DFT results

[HSE06] rhombohedral Ge3 In4 O14 Si1 in R-3m (remark: doubtful: it includes the strain energy of another functional's geometry): excess enthalpy over a mechanical mixture of Fd-3m In2Si2O7 and Fd-3m In2Ge2O7 = -0.885 meV/atom